DFT results

At the DFT-r2SCAN level, La3YIn4O12 (Pm, No. 6) shows an average distance from La to its 8 nearest neighbors of 2.626 Å and an average distance from Y to its 8 nearest neighbors of 2.524 Å.